Calculated properties

With r2SCAN meta-GGA, we obtain for Se incorporated on the Po sublattice in Cd₂SPo in I-42d (1-in-8 replacement) a substitutional energy of -0.7 eV.
With r2SCAN meta-GGA, we obtain for Zn incorporated on the Hg sublattice in silver mercuric iodide in I-42m (1-in-8 replacement) a substitutional energy of -1.0 eV.